PbCdSeTe (R3m), (11-20) face, 4.2 Å thin film | DFT (LDA) | electron affinity 3.9 eV